Calculated properties

Within HSE06 on r²SCAN+rVV10 geometries, the 180° domain wall on (010) in polar orthorhombic (Pca21) Hf0.750Ce0.250O2 (with the tetragonal pattern reversed and the polar layers in register, which is locally Pbca, one random arrangement of 168 sites) (remark: not checked against measurements) is found to have a domain wall energy per unit area of 6 mJ/m².